DFT results

formula  symmetry  case  theory  electron affinity [eV]  experiment
cuprite Cu₂O  -  (110) slab, terminated by half a layer of Cu over CuO, from the bulk band edges  DFT-r2SCAN  3.82  Cu2O (Pn-3m): electron affinity = 3.1 eV (approximate value)
Rb3BAs2  C2/c  (110) surface, ending in RbAs over Rb, from the bulk band edges  r2SCAN+rVV10  1.22  -
MnPtS₄  C2/m  (100) slab, terminated by 2 S over MnPt, from the bulk band edges  r2SCAN+rVV10  5.28  -
Sc₂Te₃  Fddd  (001) slab, terminated by ScTe₂ over Sc₂Te₂, from the bulk band edges  DFT-HSE06  4.42  -